Computed values

| Formula | System | Theory | Remark | Bader partial charge on the reacting Ru atom in the transition-state structure [e] | Bader partial charge on the reacting C atom in the transition-state structure [e] | Bader partial charge on the reacting H atom in the transition-state structure [e] |
|---|---|---|---|---|---|---|
| bare ruthenium(0001) | reaction Hf(MeCp)2Me(OMe) → C14H19HfO* + H* (by C-H scission; Hf(MeCp)2Me(OMe) = methoxo(methyl)bis(methylcyclopentadienyl)hafnium) at a full inhibitor layer of ethanol (bound by EtOH → C2H5O* + ½ H2; 5.7 per nm²), 1.57 nm² cell | r2SCAN+rVV10 | an unconfirmed saddle | 0.09 | -0.14 | -0.06 |